DFT results

Compound	Space group	System	Method	Remark	Result
ordered Zr₀.₅Ti₁.₅N	Imma	P = 8 GPa	GGA-PBEsol	-	average DOS within approximately ±0.4 eV of the Fermi level 0.517 states/eV per atom
Ta₈Ge₃C	P422	-	OFR2	-	average DOS within approximately ±0.4 eV of the Fermi level 0.502 states/eV per atom
Hf3ZrMo6Cr2	R3m	-	GGA-PBEsol	-	average DOS within approximately ±0.4 eV of the Fermi level 0.649 states/eV per atom; VRH shear modulus G 67.82 GPa; Hill-averaged Young's modulus 183.4 GPa; largest normal-mode wavenumber at the simulation cell's Brillouin-zone center 347.0 cm^-1; formation energy referenced to the R-3m phases of Hf₂Mo₃Cr and Zr₂Mo₃Cr -0.282 meV/atom; ν_VRH 0.352
AgHf	P4/nmm	-	GGA-PBEsol	-	average DOS within approximately ±0.4 eV of the Fermi level 0.504 states/eV per atom; largest normal-mode wavenumber at the simulation cell's Brillouin-zone center 165.8 cm^-1
Al₆Ga₄TaZr	I-42m	-	GGA-PBEsol	-	average DOS within approximately ±0.4 eV of the Fermi level 0.395 states/eV per atom; largest normal-mode wavenumber at the simulation cell's Brillouin-zone center 361.2 cm^-1
Zn₂Pt₂CuLa	Cccm	-	LDA	-	average DOS within approximately ±0.4 eV of the Fermi level 0.434 states/eV per atom
Co6CuRuAl4	I4mm	-	BEEF-vdW	-	average DOS within approximately ±0.4 eV of the Fermi level 0.961 states/eV per atom; degree of spin polarisation around E_F -46.43 %; maximum spin magnetic moment on a single atom 1.374 μ_B
Pd3Cu2AuIn6	R-3	-	HSE	-	average DOS within approximately ±0.4 eV of the Fermi level 0.363 states/eV per atom; largest normal-mode wavenumber at the simulation cell's Brillouin-zone center 206.4 cm^-1; formation energy referenced to the P-3m1 phases of PdAuIn₂ and PdCuIn₂ 6.334 meV/atom
LaAgCuZn3	Amm2	-	r²SCAN+D4	-	average DOS within approximately ±0.4 eV of the Fermi level 0.465 states/eV per atom
NbAl2	P6/mmm	-	LDA	-	average DOS within approximately ±0.4 eV of the Fermi level 0.619 states/eV per atom
W₃MnB₈	Fmmm	-	r²SCAN	not the ground state	average DOS within approximately ±0.4 eV of the Fermi level 0.370 states/eV per atom; degree of spin polarisation around E_F 9.28 %; largest normal-mode wavenumber at the simulation cell's Brillouin-zone center 863.4 cm^-1; maximum spin magnetic moment on a single atom 3.705 μ_B
ordered Ba₀.₅Ca₀.₅NbB₄	Immm	-	HSE	-	average DOS within approximately ±0.4 eV of the Fermi level 0.227 states/eV per atom; largest normal-mode wavenumber at the simulation cell's Brillouin-zone center 824.4 cm^-1
AgCd₃Ca₈	P422	keeping the Ca₈Zn₃Ag lattice	r²SCAN	-	average DOS within approximately ±0.4 eV of the Fermi level 0.766 states/eV per atom
MoCrV₃	Cmcm	-	r²SCAN	-	average DOS within approximately ±0.4 eV of the Fermi level 1.117 states/eV per atom; largest normal-mode wavenumber at the simulation cell's Brillouin-zone center 302.9 cm^-1; formation energy referenced to the I4/mmm phases of V₃Cr₂ and V₃Mo₂ 21.61 meV/atom
Ag₃SF₂	C2/m	-	HSE	-	average DOS within approximately ±0.4 eV of the Fermi level 0.201 states/eV per atom
B2 ScAl	Pm-3m	-	MS-B86bl	-	average DOS within approximately ±0.4 eV of the Fermi level 0.476 states/eV per atom
ordered VNi₂Al₀.₅Ga₂.₅	I4/mmm	-	r²SCAN	-	average DOS within approximately ±0.4 eV of the Fermi level 0.481 states/eV per atom; largest normal-mode wavenumber at the simulation cell's Brillouin-zone center 337.5 cm^-1; formation energy referenced to the P4/mmm phases of VNi₂Al₃ and VNi₂Ga₃ -17.29 meV/atom
InTmGd	P6₃/mmc	-	GGA-PBEsol	-	average DOS within approximately ±0.4 eV of the Fermi level 3.344 states/eV per atom; degree of spin polarisation around E_F -81.07 %; maximum spin magnetic moment on a single atom 6.944 μ_B
Nb₃ZrTa₈	C2/m	-	r²SCAN	-	average DOS within approximately ±0.4 eV of the Fermi level 1.339 states/eV per atom; VRH shear modulus G 46.41 GPa; Hill-averaged Young's modulus 128.2 GPa; largest normal-mode wavenumber at the simulation cell's Brillouin-zone center 188.2 cm^-1; formation energy referenced to the I4/mmm phases of Ta₂Nb and Ta₂Zr 18.04 meV/atom; ν_VRH 0.381
Ga₂AlZn₃Y₆	Immm	+3.6% [001] uniaxial strain, lateral dimensions fixed	HISS	-	average DOS within approximately ±0.4 eV of the Fermi level 0.465 states/eV per atom; total energy per atom referenced to zero strain 12.52 meV/atom; applied uniaxial stress (σ > 0 for tension) 4.632 GPa
AgLiLa₄Mg₆	Fmm2	-	r²SCAN+SOC	-	average DOS within approximately ±0.4 eV of the Fermi level 0.756 states/eV per atom
ordered Mg₁.₇₅Zn₀.₂₅Sn	P-43m	-	HSE	-	average DOS within approximately ±0.4 eV of the Fermi level 0.096 states/eV per atom; VRH shear modulus G 28.89 GPa; Hill-averaged Young's modulus 71.49 GPa; elastic stiffness constant C11 80.74 GPa; elastic stiffness constant C12 27.70 GPa; elastic stiffness constant C44 30.58 GPa
Sn₆PtPdSr₂	Amm2	-	optB86b-vdW	-	average DOS within approximately ±0.4 eV of the Fermi level 0.356 states/eV per atom
RuW₂MoCN	Imm2	-	r²SCAN	-	average DOS within approximately ±0.4 eV of the Fermi level 0.557 states/eV per atom; largest normal-mode wavenumber at the simulation cell's Brillouin-zone center 748.7 cm^-1; formation energy referenced to the Imm2 phases of Mo₃RuCN and W₃RuCN 4.633 meV/atom